DFT results

DFT (PBEsol) gives a platinum-for-palladium substitution (next to 4 Cr and 8 Pd) in tetragonal CrGaPd₆ (P4/mmm, no. 123) (substitution level 1/24) a substitutional energy of -0.3 eV.
HSE06 hybrid DFT gives the (112̄0) hexagonal SeTi surface (P6̄m2, no. 187) (8.4 Å slab) an E_vac − E_F of 3.8 eV.
DFT (PBEsol) predicts that Pb substituting for Ca (12-fold site) in Ca2AsH (Cmcm) (1 in 16) has a substitutional energy of 2.5 eV.
PET-OMAD-S (machine-learned potential) gives hexagonal ScZn₂ (P6/mmm, no. 191) an E_form of -0.4 eV per atom.
r²SCAN+rVV10 predicts that hexagonal Ga₂NiSc₆ (P6̄2m, no. 189) has a D(E) averaged from about 0.4 eV below to about 0.4 eV above E_F of 0.787 states/eV per atom, a spin polarisation near the Fermi level of 36.24 % and a largest local spin magnetic moment μ_spin of 0.377 μB.
HISS predicts that the (010) orthorhombic BiNa₂Rb surface (Pmmn, no. 59) (10.8 Å slab) has a theoretical E_g^dir of 0.711 eV.
DFT (PBEsol) predicts that orthorhombic Ca₂Ga₂O₅ (Ima2, no. 46) (remark: doubtful) has a direction-averaged hole mass m_h (harmonic mean) of 1.020 m0.
HSE06 hybrid DFT predicts that a neutral iridium vacancy (site 2 of 2) in tetragonal Ir₃Pt (I4/mmm, no. 139) (32-atom simulation cell) has a D(E) averaged from about 0.4 eV below to about 0.4 eV above E_F of 0.790 states/eV per atom.